SrZn2Cl6 in C2/m was studied in SevenNet-0+D3(BJ) (machine-learned potential), where its ΔE_f equals -1.69 eV atom⁻¹.